First-principles data

## a-Si0.67La0.33O0.65N0.79
r2SCAN+rVV10 results
remark: a learned potential made the glass; this method failed its lab check; its conductivities tend to be low
κAF at 100 K: 0.342 W/m-K
κAF at 150 K: 0.487 W/m-K
κAF at 200 K: 0.596 W/m-K
κAF at 250 K: 0.676 W/m-K
κAF at 400 K: 0.818 W/m-K
κAF at 500 K: 0.868 W/m-K

## amorphous Ge15P12Se73
r2SCAN+rVV10 results
remark: a learned potential made the glass; this method failed its lab check; its conductivities tend to be low
κAF at 100 K: 0.127 W/m-K
κAF at 150 K: 0.134 W/m-K
κAF at 200 K: 0.137 W/m-K
κAF at 250 K: 0.138 W/m-K
κAF at 400 K: 0.140 W/m-K
κAF at 500 K: 0.141 W/m-K

## a-Al0.7Hf0.18Si0.12O0.66N0.66
r2SCAN+rVV10 results
remark: a learned potential made the glass; this method failed its lab check; its conductivities tend to be low
κAF at 600 K: 1.40 W/m-K

## a-SiO2-P2O5-Al2O3 (molar ratio 80.2:13.8:6)
r2SCAN+rVV10 results
remark: a learned potential made the glass; the cells have voids; this method failed its lab check; its conductivities tend to be low
κAF at 100 K: 0.432 W/m-K
κAF at 150 K: 0.598 W/m-K
κAF at 200 K: 0.714 W/m-K
κAF at 250 K: 0.798 W/m-K
κAF at 400 K: 0.950 W/m-K
κAF at 500 K: 1.01 W/m-K